Simulation summary

According to PBEsol ΔSCF on r2SCAN+rVV10 geometries, an N atom (bonded to 2 H and N, and to Cu of the surface) of intact adsorbed Me2NNH2 on bare Cu(111) (coverage 1.14 per nm²) (remark: its lab check passed, but had no case like this) has an EB(N 1s) (EF = 0, calibrated to one experimental line) of 400.73 eV.
At the HSE06 ΔSCF on r2SCAN+rVV10 geometries level, an N atom (bonded to 3 C, and to Si of the surface) of intact adsorbed NMe3 on dried amorphous SiO2, with strained, exposed Si and 1.4 free OH per nm² (coverage 0.69 per nm²) (remark: its lab check passed, but had no case like this; one small patch, and a learned potential made the glass; the surface is metastable, as it has a lower form) shows a N 1s binding energy (referenced to the vacuum level of the adsorbate-free surface, calibrated to one measured line) of 407.41 eV.
At the HSE06 ΔSCF level, the mean line of the regular N atoms inside the amorphous Si2N2O in a stack of Si2N2O-covered Si(001) (remark: one small model of the interface) shows a Si-VBM-referenced N 1s binding energy Eb with single-line calibration to experiment of 397.24 eV.
At the PBEsol ΔSCF on r2SCAN+rVV10 geometries level, a surface N atom (bonded to 2 Si, and to Hf of the adsorbate; 1.5 Å below the adsorbate-free surface's top heavy atom) beside the adsorbed product of the step N-H* + HfBr4 → N-HfBr3* + HBr on β-Si3N4 (0001) with surface densities of 6.0 nm⁻² for NH2 and 6.0 nm⁻² for NH (coverage 0.67 per nm²) (remark: its lab check passed, but had no case like this; the product may have lower forms) shows a N 1s binding energy (referenced to the vacuum level of the adsorbate-free surface, calibrated to one measured line) of 400.08 eV and a N 1s core-level shift with respect to the substrate line of -0.47 eV.
At the PBEsol ΔSCF on r2SCAN+rVV10 geometries level, a surface N atom (bonded to H and 3 Al; level with the adsorbate-free surface's top heavy atom) beside reacted iPrOH (split into C3H7O (on Al) and H (on N)) on AlN(10-10) (clean surface) (coverage 1.08 per nm²) (remark: its lab check passed, but had no case like this; other products may be lower) shows a N 1s binding energy (referenced to the vacuum level of the adsorbate-free surface, calibrated to one measured line) of 402.31 eV and a N 1s core-level shift with respect to the substrate line of 0.96 eV.
According to HSE06 ΔSCF on r2SCAN+rVV10 geometries, an N atom (in C4H12NSi; bonded to H, C and Si, and to Hf of the surface) of reacted SiH2(NHtBu)2 (split into C4H12NSi (on Hf and O) and C4H10N (on Hf)) on clean m-HfO2(-111) (coverage 0.76 per nm²) (remark: its lab check passed, but had no case like this; other products may be lower) has a N 1s binding energy (referenced to the vacuum level of the adsorbate-free surface, calibrated to one measured line) of 404.65 eV.
At the RPBE ΔSCF on r2SCAN+rVV10 geometries level, an N atom (in C6H18N3Ti; bonded to 2 C and Ti, and to Ru of the surface; one of 2 alike) of the adsorbed product of the step Ti(NMe2)4 → Ti(NMe2)3* + NMe2* on adsorbate-free Ru(0001) (coverage 0.99 per nm²) (remark: its lab check passed, but had no case like this; the product may have lower forms) shows an EB(N 1s) (EF = 0, calibrated to one experimental line) of 398.50 eV.
At the PBEsol ΔSCF on r2SCAN+rVV10 geometries level, an N atom (in C6H18N3Sn; bonded to 2 C and Sn, and to Si of the surface; one of 2 alike) of reacted Sn(NMe2)4 (split into C6H18N3Sn (on Si) and C2H6N (on Si)) on bare (100)-oriented silicon surface with asymmetric dimers in a primitive (2×2) pattern (coverage 0.85 per nm²) (remark: its lab check passed, but had no case like this; other products may be lower) shows a N 1s binding energy (referenced to the vacuum level of the adsorbate-free surface, calibrated to one measured line) of 404.37 eV.